{"compound": "Mo3WS4Se4", "system": "two-dimensional (2D) nanosheet", "method": "HSE06@PBE", "calculated band gap E_g [eV]": 2.16}
{"compound": "ZrC", "system": "(110)-cut slab, approximately 8 Å thick", "method": "PBEsol", "calculated band gap E_g [eV]": 0.00}
{"compound": "orthorhombic ZnSiN2 (010) surface", "system": "film thickness 9.5 Å", "method": "PBE+D3(BJ)", "calculated band gap E_g [eV]": 2.42}
{"compound": "HfSeTe", "space_group": "P-3m1", "system": "two-dimensional (2D) nanosheet, 2-layer-thick film", "method": "PBE+D3(BJ)", "calculated band gap E_g [eV]": 0.00}